Compound & Space group & Theory & Lattice thermal conductivity in its best direction at 300 K by the Boltzmann equation in r2SCAN [W/(m K)] \\
\hline
CdAlSbTe & R3m & r²SCAN & 9.83 \\